Simulation summary

ZnMgFe4Mn2N2 (I4/mmm) | optB86b-vdW+SOC (remark: doubtful: it includes the strain energy of another functional's geometry) | enthalpy of mixing ΔH_mix from the P4/mmm end members MnFe2ZnN and MnFe2MgN 4.137 meV atom⁻¹